First-principles data

crystal & space group & system & theory & remark & result \\
\hline
SnInBiTe4 & - & 2D form, uniaxially strained by +1% along a shortest lattice vector & DFT-PBEsol & doubtful & ionization energy 5.11 eV \\
CuNi & Pmma & - & DFT-HSE06 & doubtful: a missing or small moment may come from starting with too little spin, or none & volume 11.2 Å³ per atom \\